Calculated properties

crystal & space group & functional & result \\
\hline
LaPdH$_{3}$ & No. 221 & r²SCAN & ρ$_{ph}$(300 K) along the best-conducting direction (r2SCAN) 58.26 uOhm cm; resistivity anisotropy ρ$_{max}$/ρ$_{min}$ (r2SCAN) 1; r2SCAN electron-phonon resistivity at 77 K in the Ziman approximation 9.92 uOhm cm; phonon-limited TCR at 300 K 0.441 % per K; Drude relaxation time at 300 K (r2SCAN) 12.2 fs; intraband plasma energy at the r2SCAN level 2.62 eV \\
Y$_{2}$AlSi$_{2}$ & No. 71 & r²SCAN & ρ$_{ph}$(300 K) along the best-conducting direction (r2SCAN) 16.73 uOhm cm; resistivity anisotropy ρ$_{max}$/ρ$_{min}$ (r2SCAN) 2.43; r2SCAN electron-phonon resistivity at 77 K in the Ziman approximation 2.74 uOhm cm; temperature coefficient of the phonon-limited resistivity at 300 K in r2SCAN 0.392 % per K; Drude relaxation time at 300 K (r2SCAN) 11.7 fs; intraband plasma energy at the r2SCAN level 4.03 eV \\